[DFT-PBEsol] bare nickel (111) substrate, band of the symmetric Mo-O stretch of O bonded to Mo and Ni (one mode per cell) at the reacting site after the step MoO2Cl2 → MoO2Cl* + Cl*, supercell cross-section 0.8 nm² (remark: the product may have lower forms): mean length of the stretching bonds = 1.757 Å